N1 Y2 (#164) by r2SCAN+rVV10 -> formation energy -1.3 eV/atom
Au1 Li1 Rb2 Se2 (#12) by HSE06 (remark: doubtful: it includes the strain energy of another functional's geometry) -> formation energy -1.0 eV/atom
Ba2 N1 P1 Sr1 (#123) by PET-MAD-S 1.6+D3(BJ) (machine-learned potential) -> formation energy -0.9 eV/atom
diyttrium carbide (Y2C) (#194) by AM05 (remark: doubtful: it includes the strain energy of another functional's geometry) -> formation energy -0.3 eV/atom
Cd4 Se2 Sn1 Te3 (#160) by PBEsol -> formation energy -0.4 eV/atom
Mo1 S6 Ti1 V2 (#146) by r2SCAN -> formation energy -1.1 eV/atom
As1 Bi2 Sb1 Ti4 (#10) by TM (remark: doubtful: it includes the strain energy of another functional's geometry) -> formation energy -0.4 eV/atom
LaFeSi3 (I4mm) by PET-OMat-S (machine-learned potential) -> formation energy -0.6 eV/atom
Ag1 Mn1 Pt1 (#107) by RPA@PBEsol (remark: doubtful: it includes the strain energy of another functional's geometry) -> formation energy -0.2 eV/atom
Al3 As3 Ga1 P1 (#8) by rSCAN (remark: doubtful: it includes the strain energy of another functional's geometry) -> formation energy -0.6 eV/atom
Co1 Nb3 (#225) by HSE06 -> formation energy 0.2 eV/atom
As4 In7 P3 (#160) by r2SCAN+rVV10 (remark: doubtful: it includes the strain energy of another functional's geometry) -> formation energy -0.4 eV/atom